Calculated properties

Sc₄Ag₃In (No. 166) by r2SCAN meta-GGA -> field gradient Vzz (In) -1.53 ×10²¹ V/m², field gradient's asymmetry (In) 0.00, quadrupole coupling size (In) 28.6 MHz, highest NQR line (In) 4.76 MHz